Formula	Space group	Theory	γ (with SOC) [mJ/(mol K²)]
WZnAl2	I4/mmm	PBEsol with the coupling to phonons, with spin-orbit coupling	0.81